crystal, system, theory, remark, desorption energy E_des of the volatile product [eV]
α-SiO2 (cristobalite) (101) functionalized with 4.9 NH2 groups per nm², "etch step (*O)3SiF + HF(g) + H2O(g) → (*O)2SiF2 + *OH + H2O(g) (HF breaking the Si-O back bond, with H2O as the proton's relay), 1.63 nm² surface cell", HSE06-D3(BJ)//r2SCAN+rVV10, "not checked against measurements; a better way to the gas may need less; the surface is metastable, as it has a lower form", 0.46